InGaZnO4 [P2/m, no. 10], Al on the Ga site adjacent to a F interstitial defect (Al(Ga)–F(i)), ordered-cation model, N↑ − N↓ equivalent to 2 μB at q = +1 and 1 μB at q = 0
functional: DD-r²SCAN
remark: the same atoms are lower as another defect; such values missed their lab check
effective vibrational quantum ħΩ at charge +1 along the generalized coordinate Q between charge states +1 and 0: 26 meV
reorganisation energy λ for q = 0, starting at the q = +1 equilibrium geometry: 1.41 eV
HR factor, q = 0, starting at the q = +1 geometry: 44
effective vibrational quantum ħΩ at charge 0 along the generalized coordinate Q between charge states +1 and 0: 28 meV
free-to-bound emission linewidth at 0 K (electron capture in charge state +1): 0.52 eV

rutile TiO2 [P42/mnm], vacancy of Ti, net spin 2 μB at charge 0 and 1 μB at charge -1
functional: r²SCAN
remark: one charge is never the lowest (negative U); one vibration describes it poorly; depends on the cell's size; such values missed their lab check
effective vibrational quantum ħΩ at charge 0 along the generalized coordinate Q between charge states 0 and -1: 19 meV
HR factor, q = -1, starting at the q = 0 geometry: 47
effective vibrational quantum ħΩ at charge -1 along the generalized coordinate Q between charge states 0 and -1: 26 meV

m-HfO2, Y on the Hf site adjacent to a H interstitial defect (Y(Hf)–H(i)), total magnetic moment 1 μB for q = +1 and 0 μB for q = 0
functional: HSE
remark: such values missed their lab check
effective vibrational quantum ħΩ at charge +1 along the generalized coordinate Q between charge states +1 and 0: 25 meV
reorganisation energy λ for q = 0, starting at the q = +1 equilibrium geometry: 1.29 eV
HR factor, q = 0, starting at the q = +1 geometry: 39
effective vibrational quantum ħΩ at charge 0 along the generalized coordinate Q between charge states +1 and 0: 28 meV
free-to-bound emission linewidth at 0 K (electron capture in charge state +1): 0.54 eV

baddeleyite (ZrO2), Cu on the Zr site (Cu(Zr)), total magnetic moment 1 μB for q = 0 and 0 μB for q = -1
functional: r²SCAN
remark: the spin is unsure; such values missed their lab check
effective vibrational quantum ħΩ at charge 0 along the generalized coordinate Q between charge states 0 and -1: 32 meV
reorganisation energy λ for q = -1, starting at the q = 0 equilibrium geometry: 1.26 eV
HR factor, q = -1, starting at the q = 0 geometry: 31
effective vibrational quantum ħΩ at charge -1 along the generalized coordinate Q between charge states 0 and -1: 36 meV
free-to-bound emission linewidth at 0 K (electron capture in charge state 0): 0.57 eV

rutile SnO2 [P42/mnm], Ca on Sn's site, net spin 2 μB at charge +2 and 3 μB at charge +1, in a metastable form at charge +2
functional: DD-r²SCAN
remark: may be a broken-symmetry spin state; the spin is unsure; such values missed their lab check
effective vibrational quantum ħΩ at charge +2 along the generalized coordinate Q between charge states +2 and +1: 28 meV
reorganisation energy λ for q = +1, starting at the q = +2 equilibrium geometry: 1.35 eV
HR factor, q = +1, starting at the q = +2 geometry: 37
effective vibrational quantum ħΩ at charge +1 along the generalized coordinate Q between charge states +2 and +1: 32 meV
free-to-bound emission linewidth at 0 K (electron capture in charge state +2): 0.53 eV

rhombohedral LaAlO3 [R-3c], Mg on Al's site, net spin 1 μB at charge 0 and 0 μB at charge -1
functional: HSE
remark: such values missed their lab check
effective vibrational quantum ħΩ at charge 0 along the generalized coordinate Q between charge states 0 and -1: 26 meV
reorganisation energy λ for q = -1, starting at the q = 0 equilibrium geometry: 1.26 eV
HR factor, q = -1, starting at the q = 0 geometry: 31
effective vibrational quantum ħΩ at charge -1 along the generalized coordinate Q between charge states 0 and -1: 34 meV
free-to-bound emission linewidth at 0 K (electron capture in charge state 0): 0.61 eV